Simulation summary

Calculations on an In atom (bonded to 6 O; 2.50 Å from the defect) at interstitial H (charge +1; as a hydroxyl; nearest metals In at 2.5 Å, In at 2.7 Å, Ga at 3.0 Å, In at 3.2 Å and In at 3.3 Å) in amorphous In-Ga-Zn-O (In:Ga:Zn = 1:4:1) with HSE06 on r2SCAN geometries (remark: such values missed their lab check, which had only other elements; a learned potential made the glass) yield a quadrupole coupling C_Q of ¹¹⁵In of -129 MHz. With r2SCAN, we obtain for an In atom (bonded to 5 O; 3.88 Å from the defect) at an O vacancy holding one H (charge -1; as H on metal; the missing O was bonded to 1 In, 1 Ga and 1 Zn; nearest metals Ga at 1.4 Å, In at 1.8 Å, Zn at 2.2 Å, In at 3.2 Å and Zn at 3.3 Å) in amorphous In-Ga-Zn-O (In:Ga:Zn = 4:2:3) (remark: such values missed their lab check, which had only other elements; a learned potential made the glass; it may ionize in a larger cell; metals trap two of the electrons, and in HSE06 such forms are almost never as stable as charge +1; the sign means little, as η is near 1) a quadrupole coupling C_Q of ¹¹⁵In of 213 MHz and a field-gradient asymmetry η of 0.97.